{"formula": "HfBeSi", "sg": "P6_3/mmc", "case": "neutral Hf vacancy (V_Hf), Hf-rich", "xc": "r2SCAN", "ΔE_f [eV]": 4.5}
{"formula": "perovskite NdCu3Mn4O12", "sg": "Im-3", "case": "neutral O vacancy (V_O), O-rich", "xc": "r2SCAN", "ΔE_f [eV]": 3.0}
{"formula": "ScGa", "sg": "Pm-3m", "case": "neutral Ga vacancy (V_Ga), Ga-rich", "xc": "r2SCAN", "ΔE_f [eV]": 1.1}
{"formula": "Ca5Sb2Te2", "sg": "C2/m", "case": "neutral Ca vacancy, Ca-rich", "xc": "r2SCAN", "ΔE_f [eV]": 3.8}